low-density a-InGaZnO4 model with ρ = 5.53 g·cm⁻³, In atom (bonded to 5 O; 3.28 Å from the defect) at interstitial H (charge -1; as a hydroxyl; nearest metals In at 2.6 Å, Ga at 2.6 Å, Ga at 3.1 Å, In at 3.3 Å and Ga at 3.4 Å) by LAK on r²SCAN geometries (remark: such values missed their lab check, which had only other elements; a learned potential made the glass; metals trap two of the electrons, and in HSE06 such forms are almost never as stable as charge +1) => QCC C_Q for In-115 322 MHz